{"formula": "tetragonal BaNiN", "sg": "P4/mmm", "xc": "r2SCAN", "400–700 nm absorption cross section per volume of a sphere in water in the small-particle limit [μm²/μm³]": 27, "700–1350 nm absorption cross section per volume of a sphere in water in the small-particle limit [μm²/μm³]": 6.9}
{"formula": "hexagonal Y5Sb3", "sg": "P63/mcm", "xc": "r2SCAN+rVV10", "shortest Y–Sb bond length [angstrom]": 3.04, "d_NN(Y–Y) [angstrom]": 3.15}
{"formula": "orthorhombic Hf3S", "sg": "Cmcm", "xc": "r2SCAN", "reflectivity for light of wavelength 450 nm [%]": 50, "reflectivity for light of wavelength 550 nm [%]": 55, "reflectivity for light of wavelength 633 nm [%]": 55, "reflectivity for light of wavelength 650 nm [%]": 56}
{"formula": "monoclinic C6H6CuIN2O", "sg": "P21/c", "xc": "r2SCAN+rVV10", "calculated band gap [eV]": 0.8}
{"formula": "trigonal CsSrInBr6", "sg": "P312", "xc": "r2SCAN+rVV10", "electric field gradient V_zz at Br [×10²¹ V/m²]": 23.9, "Br quadrupolar asymmetry parameter η_Q": 0.32, "Br quadrupolar coupling magnitude [MHz]": 178, "highest NQR transition frequency for Br [MHz]": 90.8}
{"formula": "monoclinic Ca4IrBi", "sg": "C2/c", "xc": "r2SCAN", "local magnetic moment on Ir [μ_B]": 0.03}
{"formula": "monoclinic RbAuGeS3", "sg": "C2/m", "xc": "r2SCAN+rVV10", "shortest Ge–S bond length [angstrom]": 2.19, "shortest Au–S bond length [angstrom]": 2.30, "shortest Rb–S bond length [angstrom]": 3.50}
{"formula": "Cs2K2CdSb2", "sg": "R-3m", "xc": "r2SCAN+rVV10", "energy above the convex hull [meV/atom]": 32, "cohesion energy [eV per atom]": 2.01, "ρ [g/cm³]": 3.36, "formation energy per atom including spin-orbit coupling [eV per atom]": -0.538}
{"formula": "NbCoRhPd", "sg": "Pmmm", "xc": "r2SCAN", "shortest Co–Pd bond length [angstrom]": 2.68, "shortest Nb–Rh bond length [angstrom]": 2.68}
{"formula": "triclinic C14H15N5S", "sg": "P-1", "xc": "HSE06", "calculated E_g (direct) [eV]": 2.30, "calculated band gap with SOC [eV]": 2.20}
{"formula": "Co3VSe4", "sg": "R3m", "xc": "r2SCAN", "shear modulus [GPa]": 22.7, "Young's modulus (Y) [GPa]": 56.7, "lateral contraction ratio ν": 0.25, "ρ [g/cm³]": 5.41, "incompressibility K [GPa]": 37.7, "universal anisotropy index (5G_V/G_R + K_V/K_R − 6)": 0.06}
{"formula": "monoclinic RbSnICl2", "sg": "P21/m", "xc": "r2SCAN+rVV10", "energy separation between the two highest valence bands [eV]": 0.00}
{"formula": "triclinic LiBrCl4", "sg": "P-1", "xc": "r2SCAN+rVV10", "d_NN(Cl–Cl) [angstrom]": 2.10, "shortest Br–Cl bond length [angstrom]": 2.29, "shortest Li–Cl bond length [angstrom]": 2.38}
{"formula": "triclinic C6H16Cl4N2O4Pd", "sg": "P-1", "xc": "r2SCAN+rVV10", "average electron effective mass [m₀]": 6.90}
{"formula": "tetragonal ordered Zr3In0.25Al0.75", "sg": "P4/mmm", "xc": "r2SCAN", "bulk elastic modulus [GPa]": 102}
{"formula": "triclinic Na2Cu2Si4O11", "sg": "P-1", "xc": "r2SCAN+U", "E_f [eV per atom]": -2.5}
{"formula": "orthorhombic NaSr3Sb2H", "sg": "Immm", "xc": "r2SCAN+rVV10", "average net Bader charge per Na atom [e]": 0.80, "average net Bader charge per Sr atom [e]": 1.39, "average net Bader charge per Sb atom [e]": -2.08, "average net Bader charge per H atom [e]": -0.81}
{"formula": "orthorhombic LaPtIn4", "sg": "Cmcm", "xc": "r2SCAN", "interband part of Im ε(ω) at a photon energy of 0.5 eV": 69, "interband part of Im ε(ω) at a photon energy of 0.75 eV": 51, "interband part of Im ε(ω) at a photon energy of 1 eV": 39, "interband part of Im ε(ω) at a photon energy of 1.25 eV": 37, "interband part of Im ε(ω) at a photon energy of 1.5 eV": 30, "interband part of Im ε(ω) at a photon energy of 2 eV": 22}
{"formula": "monoclinic Pt5CuZn6", "sg": "P2/m", "xc": "r2SCAN", "hyperbolic spectral bandwidth Δ(ħω) [eV]": 0.00, "⟨ε_2^inter⟩ (800–2500 nm)": 25}
{"formula": "triclinic KInAs2O7", "sg": "P-1", "xc": "r2SCAN", "elastic tensor component C24 [GPa]": 0.4, "elastic tensor component C25 [GPa]": 0.2, "elastic tensor component C26 [GPa]": -1.2, "elastic tensor component C34 [GPa]": 5.1, "elastic tensor component C35 [GPa]": 8.2, "elastic tensor component C36 [GPa]": -5.8}
{"formula": "monoclinic C7H5Cl2NO", "sg": "Cc", "xc": "r2SCAN+rVV10", "average Bader volume of C [Å3]": 9.2, "average Bader volume of H [Å3]": 5.6, "average Bader volume of O [Å3]": 17.8, "average Bader volume of N [Å3]": 13.9, "average Bader volume of Cl [Å3]": 30.7}
{"formula": "LaMgZn2Ge2", "sg": "P-3m1", "xc": "r2SCAN", "volume per atom [Å^3/atom]": 20}
{"formula": "rhombohedral Cs2HF", "sg": "R-3m", "xc": "r2SCAN+rVV10", "average Bader volume of Cs [Å3]": 38.4, "average Bader volume of H [Å3]": 18.8, "average Bader volume of F [Å3]": 17.9}
{"formula": "triclinic C11H10O4", "sg": "P-1", "xc": "r2SCAN+rVV10", "m_h* (6° from a) [m₀]": 5.7, "hole effective mass at 10° from the b axis [m₀]": 8.7}